First-principles data

According to r2SCAN, Cd on Ta's site in ferroelectric LiTaO3 (R3c) (remark: this charge state isn't settled) has a closest cadmium–oxygen distance, charge state -2 of 2.14 Å, a cadmium displacement from the lattice site in the -2 charge state of 0.03 Å, a closest cadmium–oxygen distance, charge state -3 of 2.15 Å and a cadmium displacement from the lattice site in the -3 charge state of 0.08 Å.